Crystal  Space group  System  Method  Computed band gap [eV]
Cd2SrRb2S4  C2/m  -  DSH  3.71
HfBa2Se4  I4/mmm  -  WC  0.37
Ga3PAs2  I-4m2  (001) plane strained biaxially by +1.2%  PBE0  2.12
HfLuN  P-6m2  constrained to the ScHfN lattice  DFT-HSE06  0.00
InWO4  Cmmm  (001) plane strained biaxially by +1%  MS-PBEl  0.00
SnCdCu2Se3Te  Cm  -1.5% biaxial strain parallel to (010), zero out-of-plane strain  DFT-HSE06  0.75
CdLi2SiS3Te  Cm  -  r2SCAN+D3(BJ)  2.08
BiSb3S4TeSe  Cm  -  GW (G0W0@r2SCAN)  0.94